First-principles data

| formula | space group | case | method | work function Φ [eV] |
|---|---|---|---|---|
| MnFeGa | Pnma | (210) surface | r²SCAN | 4.52 |
| Fe$_{5}$SiB$_{2}$ | I4/mcm | (001) surface plane | r²SCAN | 4.69 |